Simulation summary

a-Al2O3 (7.2 OH/nm²), reaction [C2H3O2]* + Ru(tmm)(CO)3 → [C2H3O2]Ru(tmm)(CO)2* + CO (Ru(tmm)(CO)3 = tricarbonyl(trimethylenemethane)ruthenium) at a full inhibitor layer of acetic acid (bound by AcOH + OH* → C2H3O2* + H2O; 5.4 per nm²), less one molecule per cell,, 10 Pa gas pressure, 1.11 nm² cell by transition-state theory on ωB97M-V//r2SCAN+rVV10 (remark: not checked against measurements; an unconfirmed saddle; one patch of a glass that a learned potential made; the reference layer relaxed to a lower form; the slab has a lower form; with estimated vibrations) => log10 of the net rate per site in s⁻¹, ignoring competing reactions (150 °C) -16.7, log10 of the net rate per site in s⁻¹, ignoring competing reactions (250 °C) -13.8, log10 of the net rate per site in s⁻¹, ignoring competing reactions (350 °C) -11.8
H-capped silicon (100)-(2×1) surface, one H on each atom of the dimers, reaction GeCl4 → GeCl3* + Cl*, 10 Pa gas pressure, 1.18 nm² cell by transition-state theory on rev-vdW-DF2//r2SCAN+rVV10 (remark: this method missed its lab check on sticking probabilities; with estimated vibrations) => log10 of the net rate per site in s⁻¹, ignoring competing reactions (150 °C) -21.2, log10 of the net rate per site in s⁻¹, ignoring competing reactions (250 °C) -17.0, log10 of the net rate per site in s⁻¹, ignoring competing reactions (350 °C) -14.2, log10 of the net rate per site in s⁻¹, ignoring competing reactions (450 °C) -12.1
clean (0001) surface of ruthenium, reaction Hf(NMe2)4 → C8H23HfN4* + H* (by C-H scission; Hf(NMe2)4 = tetrakis(dimethylamido)hafnium) at a full inhibitor layer of methanesulfonic acid (bound by MeSO3H → CH3SO3* + ½ H2; 5.7 per nm²), less one molecule per cell,, 10 Pa gas pressure, 1.57 nm² cell by transition-state theory on rev-vdW-DF2//r2SCAN+rVV10 (remark: not checked against measurements; a product has no bond to the surface, and might desorb; assumes that the H is carried off; the inhibitors move aside, over an unknown barrier; with estimated vibrations) => log10 of the net rate per site in s⁻¹, ignoring competing reactions (150 °C) -1.3, log10 of the net rate per site in s⁻¹, ignoring competing reactions (250 °C) -2.4, log10 of the net rate per site in s⁻¹, ignoring competing reactions (350 °C) -3.0
a-SiO2 (4.1 OH/nm²), reaction Mo(CO)6 → Mo(CO)5* + CO at a full inhibitor layer of HCOOH (bound by HCOOH + OH* → CHO2* + H2O; 4.1 per nm²), 10 Pa gas pressure, 1.45 nm² cell by transition-state theory on r2SCAN+rVV10 (remark: not checked against measurements; an unconfirmed saddle; one patch of a glass that a learned potential made; the separated products may be too high; the slab has a lower form; with estimated vibrations) => log10 of the net rate per site in s⁻¹, ignoring competing reactions (150 °C) -11.2, log10 of the net rate per site in s⁻¹, ignoring competing reactions (250 °C) -9.0, log10 of the net rate per site in s⁻¹, ignoring competing reactions (350 °C) -7.5
Cu2O(100) with 5.6×10¹⁴ cm⁻² bridging OH (copper native oxide model), reaction C4H12NOSi* + H2O → C4H13NOSi + OH* at a full inhibitor layer of bis(dimethylamino)dimethylsilane (bound by SiMe2(NMe2)2 + H* → SiC4H12N* + C2H7N; 1.4 per nm²), 10 Pa gas pressure, 1.43 nm² cell by transition-state theory on HSE06-D3(BJ)//r2SCAN+rVV10 (remark: r2SCAN+rVV10 missed its lab check on layers' densities and losses; the saddle may be that of another motion) => log10 of the net rate per site in s⁻¹, ignoring competing reactions (150 °C) -14.9, log10 of the net rate per site in s⁻¹, ignoring competing reactions (250 °C) -11.7, log10 of the net rate per site in s⁻¹, ignoring competing reactions (350 °C) -9.5, log10 of the net rate per site in s⁻¹, ignoring competing reactions (450 °C) -7.9
hydroxylated monoclinic ZrO2(-111), with 4.5 bridging OH per nm², carrying the product of Mo(CO)6 → Mo(CO)5* + CO, reaction Mo(CO)5* + H2 → Mo(CO)4(H2)* + CO, 1.33 nm² cell, gas at 10 Pa by transition-state theory on r2SCAN+rVV10 (remark: not checked against measurements; the ligand could probably leave far faster unaided) => log10 of the net rate per site in s⁻¹, ignoring competing reactions (150 °C) -7.5, log10 of the net rate per site in s⁻¹, ignoring competing reactions (250 °C) -5.2, log10 of the net rate per site in s⁻¹, ignoring competing reactions (350 °C) -3.6, log10 of the net rate per site in s⁻¹, ignoring competing reactions (450 °C) -2.5
clean (111) surface of copper, reaction HfCp(NMe2)3 → Hf(C5H5)(NMe2)2* + NMe2* (HfCp(NMe2)3 = (cyclopentadienyl)tris(dimethylamido)hafnium) at a full inhibitor layer of benzotriazole (bound by benzotriazole → C6H4N3* + ½ H2; 4.7 per nm²), less one molecule per cell,, 10 Pa gas pressure, 1.48 nm² cell by transition-state theory on rev-vdW-DF2//r2SCAN+rVV10 (remark: not checked against measurements; a surface atom is drawn up, over an unknown barrier; from a constrained structure, not a true saddle; the final products' energy is unknown; the inhibitors move aside, over an unknown barrier; with estimated vibrations) => log10 of the net rate per site in s⁻¹, ignoring competing reactions (150 °C) -33.6, log10 of the net rate per site in s⁻¹, ignoring competing reactions (250 °C) -28.2, log10 of the net rate per site in s⁻¹, ignoring competing reactions (350 °C) -24.6
clean (110) surface of molybdenum, reaction MoO2Cl2 → MoO2Cl* + Cl* at a full inhibitor layer of C6H6 (bound by C6H6 → C6H5* + ½ H2; 2.6 per nm²), 10 Pa gas pressure, 1.54 nm² cell by transition-state theory on rev-vdW-DF2//r2SCAN+rVV10 (remark: not checked against measurements; from a constrained structure, not a true saddle; the inhibitors move aside, over an unknown barrier; the rate leaves out the wait in a deeper state, so may be far too fast; the top may be a constrained point on the way into the layer; with estimated vibrations) => log10 of the net rate per site in s⁻¹, ignoring competing reactions (250 °C) 4.0, log10 of the net rate per site in s⁻¹, ignoring competing reactions (400 °C) 3.2, log10 of the net rate per site in s⁻¹, ignoring competing reactions (550 °C) 1.2
clean (110) surface of tungsten, reaction Ru(EtCp)2 → C14H17Ru* + H* (by C-H scission; Ru(EtCp)2 = bis(ethylcyclopentadienyl)ruthenium) at a full inhibitor layer of butanethiol (bound by BuSH → C4H9* + S* + ½ H2; 2.7 per nm²), 10 Pa gas pressure, 1.48 nm² cell by transition-state theory on optB88-vdW//r2SCAN+rVV10 (remark: not checked against measurements; an unconfirmed saddle; assumes that the H is carried off; the inhibitors move aside, over an unknown barrier; with estimated vibrations) => log10 of the net rate per site in s⁻¹, ignoring competing reactions (150 °C) -3.7, log10 of the net rate per site in s⁻¹, ignoring competing reactions (250 °C) -3.3, log10 of the net rate per site in s⁻¹, ignoring competing reactions (350 °C) -3.1
amorphous WO3 slab with a surface OH density of 4.1 per nm², modeling the native oxide on tungsten, reaction butanal → C4H7O* + H* (as an enolate), 10 Pa gas pressure, 1.46 nm² cell by transition-state theory on rev-vdW-DF2//r2SCAN+rVV10 (remark: this method missed its lab check on sticking probabilities; a lower path may exist; one patch of a glass that a learned potential made; the product can fall back, so it assumes a further step that takes 1 s; with estimated vibrations) => log10 of the net rate per site in s⁻¹, ignoring competing reactions (150 °C) -14.2, log10 of the net rate per site in s⁻¹, ignoring competing reactions (250 °C) -14.3, log10 of the net rate per site in s⁻¹, ignoring competing reactions (350 °C) -14.4, log10 of the net rate per site in s⁻¹, ignoring competing reactions (450 °C) -14.4
a-Si3N4 with 4.3 NH2/nm² and 4.3 NH/nm², reaction [C2H3O2]* + Mo(PhEt)2 → [C2H3O2]Mo(PhEt)* + PhEt (Mo(PhEt)2 = bis(ethylbenzene)molybdenum) at a full inhibitor layer of acetic acid (bound by AcOH + NH2* → C2H3O2* + NH3; 4.3 per nm²), 10 Pa gas pressure, 1.16 nm² cell by transition-state theory on HSE06-D3(BJ)//r2SCAN+rVV10 (remark: not checked against measurements; crowded by its periodic images; from a constrained structure, not a true saddle; its edge-sharing tetrahedra may be unusually reactive; one patch of a glass that a learned potential made; the slab has a lower form; the top may be a constrained point on the way into the layer; with estimated vibrations) => log10 of the net rate per site in s⁻¹, ignoring competing reactions (150 °C) -24.2, log10 of the net rate per site in s⁻¹, ignoring competing reactions (250 °C) -20.1, log10 of the net rate per site in s⁻¹, ignoring competing reactions (350 °C) -17.4
a-HfO2 (6.7 OH/nm²), reaction O-H* + HfCp2Cl2 → O-Hf(C5H5)2Cl* + HCl (HfCp2Cl2 = dichlorobis(cyclopentadienyl)hafnium), 10 Pa gas pressure, 1.19 nm² cell by transition-state theory on r2SCAN+rVV10 (remark: this method missed its lab check on sticking probabilities; one patch of a glass that a learned potential made) => log10 of the net rate per site in s⁻¹, ignoring competing reactions (150 °C) 3.8, log10 of the net rate per site in s⁻¹, ignoring competing reactions (250 °C) 3.9, log10 of the net rate per site in s⁻¹, ignoring competing reactions (350 °C) 3.6, log10 of the net rate per site in s⁻¹, ignoring competing reactions (450 °C) 3.2
bare TiN(100), reaction [C8H10N]* + Ru(EtCp)2 → EtCp* + [C8H10N]Ru(EtCp)* (Ru(EtCp)2 = bis(ethylcyclopentadienyl)ruthenium) at a full inhibitor layer of N,N-dimethylaniline (bound by PhNMe2 → C8H10N* + ½ H2; 2.2 per nm²), less one molecule per cell,, 1.78 nm² cell, gas at 10 Pa by transition-state theory on rev-vdW-DF2//r2SCAN+rVV10 (remark: not checked against measurements; from a constrained structure, not a true saddle; its electronic state is in doubt; the final products' energy is unknown; with estimated vibrations) => log10 of the net rate per site in s⁻¹, ignoring competing reactions (150 °C) -52.5, log10 of the net rate per site in s⁻¹, ignoring competing reactions (250 °C) -42.6, log10 of the net rate per site in s⁻¹, ignoring competing reactions (350 °C) -35.9